DFT results

Compound & Space group & Case & Theory & Remark & Result \\
\hline
slab model of the tetragonal ZrO$_2$ (001) surface (P42/nmc, free-standing, 6 cation layers) & - & indexed on a 3.6 × 3.6 × 5.2 Å cell, with 1 H2O taken up on each face per 26 Å² cell & r²SCAN+rVV10 & not checked against measurements; the film left that phase as it relaxed, and what it became depends on the search & relative change in interlayer spacing from the bulk value for cation layers 1 and 2 (layer 1 at the surface, mean of the two faces) 1.3 %; relative change in interlayer spacing from the bulk value for cation layers 2 and 3 (layer 1 at the surface, mean of the two faces) 1.5 %; relative change in interlayer spacing from the bulk value for cation layers 3 and 4 (layer 1 at the surface, mean of the two faces) 1.4 % \\
gas-phase ion-pair formation e⁻ + GaH2(NHMe) → GaH2⁻ + NHMe⁺ (rearranged) + e⁻ & - & - & CCSD(T)//ωB97X-D3(BJ) & not checked against measurements & thermodynamic threshold (T = 0 K) 8.55 eV \\
La$_4$Al$_5$Br$_2$ & Cmmm & r2SCAN structure, axes c < a < b & HSE06 & - & ρλ along the a axis at constant λ 76.6 ×10⁻¹⁶ Ω m²; b-axis ρ₀λ figure of merit in the constant-mean-free-path approximation 66.0 ×10⁻¹⁶ Ω m²; ρ₀λ product along c (constant mean free path approximation) 36.0 ×10⁻¹⁶ Ω m²; ρλ (constant λ, from direction-averaged σ) 53.6 ×10⁻¹⁶ Ω m² \\
gas-phase dissociative electron attachment e⁻ + Nb(NtBu)Br → Nb(NtBu)⁻ + Br & - & - & PBE0-D3(BJ)//ωB97X-D3(BJ) & not checked against measurements & thermodynamic threshold (T = 0 K) 3.33 eV \\
Cl_O defect in amorphous InGaZnO$_4$ with a low mass density of 5.53 g cm⁻³ & - & - & r2SCAN & a learned potential made the glass; not checked against measurements; the sites that gave a value needn't be typical & intersite standard deviation of the energy change on filling the oxygen vacancy (per ½Cl$_2$ consumed, vacant site charge 0, filled site charge +1, ε$_F$ at the CBM) 0.40 eV; intersite standard deviation of the energy change on filling the oxygen vacancy (per ½Cl$_2$ consumed, vacant site charge +2, filled site charge +1, ε$_F$ at the CBM) 0.64 eV \\
decomposition of MoONCl$_3$* to MoOCl$_3$* + N* on the Mo/N-terminated (001) surface of β-Mo$_2$N & - & - & rev-vdW-DF2 & this method puts whole depositions too far uphill & ΔE of reaction with adsorbates at infinite separation -1.37 eV \\
Na on Ti's site in amorphous TiN & - & mean over sites & r2SCAN & not checked against measurements; a learned potential made the glass & formation energy of the substitutional atom, bulk Na and Ti references 2.35 eV \\
amorphous InGaZnO_x (In/Ga/Zn molar ratio 1/3/2) & - & Zn atom (bonded to 5 O; 3.99 Å from the defect) at an O vacancy holding two H (charge +2; as one H on metal and a hydroxyl; the missing O was bonded to 2 In, 1 Ga and 1 Zn; nearest metals Ga at 1.7 Å, In at 2.2 Å, Zn at 2.6 Å, In at 2.7 Å and Ga at 3.7 Å) & LAK on r²SCAN geometries & such values missed their lab check; a learned potential made the glass & C_Q (e²qQ/h) of ⁶⁷Zn 16.0 MHz \\